Formula & System & Theory & Remark & net Ru growth per cycle at 300 °C [atoms/nm²] \\
\hline
three-step Ru(COD)(CO)$_3$/O$_3$/H$_2$ thermal ALD process for Ru on Ru(0001) & doses: 10 Pa for 2 s then 100 Pa for 10 s then 100 Pa for 10 s, with 5 s purges, cod: 1,5-cyclooctadiene & a mean-field microkinetic model on r²SCAN+rVV10//rev-vdW-DF2 (worse than guessing on published processes) & this model missed its lab check; the model has no sink for the precursor's carbon, so any that stays limits growth; no growth of Ru, with solid C favoured; that may be false, as this functional puts deposition too far uphill & 0.0051 \\